DFT results

Q: What does r2SCAN+rVV10 give for the band of the bend of CH bonded to two C and Hf (mixed with the C-C stretch of CH bonded to two C and Hf; the 4th highest in wavenumber of 6 such; 2 modes per cell) at the reacting site before the step O-Hf(C5H5)(NMe2)(OH)* + H2O → O-Hf(C5H5)(OH)2* + HNMe2 (earlier: HfCp(NMe2)3 binds at O-H and loses NMe2 as HNMe2, then H2O replaces the grafted group's NMe2 with OH, releasing HNMe2) on α-cristobalite SiO₂(101) slab bearing 4.9 single silanols (≡Si-OH) per square nanometer of surface (A_cell = 1.6 nm²) (remark: such values missed their lab check in r2SCAN+rVV10)?
A: The intensity-weighted mean harmonic frequency is 1034 cm⁻¹ and the ν̃_harm with H replaced by ²H is 784 cm⁻¹.